Compound, System, Functional, Remark, "Al 2p BE (vs. E_F, calibrated to one measured line) [eV]"
TaN(001)/a-Al2O3/TaN(001) MIM structure, Al atom (bonded to 3 O at 1.85 to 1.90 Å and 1 Ta at 2.71 Å; 2.4 Å into the amorphous Al2O3 from the electrode's outer plane) in a stack, PBEsol ΔSCF on r2SCAN geometries, "atoms' shifts narrowly missed their lab check; one small model of the interface; the stack has a lower, rebuilt form; the oxide's binding energies are probably too high", 74.78
amorphous Al2O3 between Mo(110) electrodes, Al atom (bonded to 3 O at 1.81 to 1.83 Å and 1 Mo at 2.70 Å; 2.3 Å into the amorphous Al2O3 from the electrode's outer plane) in a stack, r2SCAN ΔSCF, "atoms' shifts narrowly missed their lab check; one small model of the interface; the stack has a lower, rebuilt form; the oxide's binding energies are probably too high", 73.93